Computed values

fcc Cu Σ11 (332)[11̄0] symmetric tilt grain boundary containing In solute, most compressed Cu substitutional site, solute coverage 1/1.20 nm⁻² | r2SCAN meta-GGA (remark: this method missed its lab check) | energy of the segregated solute minus that of the solute on a substitutional site in bulk Cu: 0.00 eV
P at the coincidence boundary between Cu (001) and TiN (001), one solute atom per 0.83 nm², with TiN strained 1.5% and 1.5% to fit a 13:9 surface-cell match at 33.7° rotation | GGA-PBEsol (remark: not checked against measurements; an idealized interface, with no sites tried inside the TiN) | segregation energy at the most stable site, relative to a substitutional site in bulk Cu (negative = favorable segregation): -0.90 eV